DFT results

Formula & Case & Theory & Remark & Mean reaction energy (from zero up to this coverage) [eV] \\
\hline
N-covered Rh(111) at a coverage of 12.1 N atoms/nm², starting from the clean surface & reaction NH3(g) → N(surface) + 3/2 H2(g), 0.75 nm² cell & r²SCAN+rVV10 & this method missed its lab check; a rebuilt layer, which a real surface needn't reach; r2SCAN+rVV10's magnetism here may be an artefact & 1.23 \\
surface formed by adsorbing HCl on bare rutile GeO$_2$(110) at an areal density of 0.9 nm⁻² & reaction HCl(g) → HCl(surface, split or whole), 1.07 nm² cell & r²SCAN+rVV10 & not checked against measurements; sensitive to the slab's thickness & -1.84 \\